Simulation summary

r²SCAN+D3(BJ)-ATM+SOC run on VRh2Cu (Ama2), same cell size and shape as VRh2Pt finished: DOS within ~0.2 eV of E_F = 0.570 states/eV per atom
WC run on Ga2C (P-3m1) finished: DOS within ~0.2 eV of E_F = 0.206 states/eV per atom, ⟨v_F⟩ = 8.720 10⁵ m/s
HSE06 hybrid DFT run on Ge2Pb5C (Pmm2) (remark: doubtful: it relaxed to a cell whose proportions differ from the given one's by over 8%) finished: DOS within ~0.2 eV of E_F = 0.296 states/eV per atom, G_VRH = 12.67 GPa, Hill-averaged Young's modulus = 33.93 GPa, Poisson's ratio (Voigt–Reuss–Hill average) = 0.339, longitudinal sound velocity v_l (polycrystalline) = 2.406 km/s, transverse elastic wave velocity in the polycrystal = 1.187 km/s
r²SCAN+D3(BJ) run on CaMgZn2Al (I-4m2) finished: DOS within ~0.2 eV of E_F = 0.460 states/eV per atom
DFT-LDA run on HfCoGe2 (P4/nmm), +4.5% biaxial strain in the (110) plane finished: DOS within ~0.2 eV of E_F = 0.564 states/eV per atom
DFT-LDA run on InAlS2 (I4/mcm) finished: DOS within ~0.2 eV of E_F = 0.051 states/eV per atom
LAK run on W2Al3 (P4/m) finished: DOS within ~0.2 eV of E_F = 0.548 states/eV per atom
r2SCAN meta-GGA run on BaMgPt2Al (I-4m2) finished: DOS within ~0.2 eV of E_F = 0.440 states/eV per atom, ħω_p (directional average) = 4.765 eV, basal-plane Drude plasma energy ħω_p = 4.890 eV, bare c-axis plasma frequency ω_p,c = 4.504 eV, mean ρ_0 × λ over crystal directions = 14.78 10⁻¹⁶ Ω m², ρλ figure of merit for basal-plane transport = 13.50 10⁻¹⁶ Ω m²